First-principles data

r2SCAN+rVV10 predicts that HfO₂ (polar orthorhombic, No. 29) doped with Y and Mo on 12.5% and 6.25% of the cation sites respectively (stress-free, one quasi-random Hf26Y4Mo2O64 cell, uniform polarization reversal with oxygen crossing the cation planes, through Pbcm) (remark: this method missed its lab check; real films switch at far lower fields) has an E_c (intrinsic, max. path slope, forward) of 18.8 MV/cm and an intrinsic E_c from the steepest slope of the path (backward) of 19.3 MV/cm.
DFT (r2SCAN) predicts that ZrO₂ (polar orthorhombic, No. 29) doped with Sr and Nb on 6.25% and 12.5% of the cation sites respectively (stress-free, one quasi-random Zr26Nb4Sr2O64 cell, uniform polarization reversal with the polar and spacer layers swapping roles) (remark: the same calculation in r2SCAN+rVV10 missed its lab check; real films switch at far lower fields) has an E_c (intrinsic, max. path slope, forward) of 5.6 MV/cm and an intrinsic E_c from the steepest slope of the path (backward) of 6.3 MV/cm.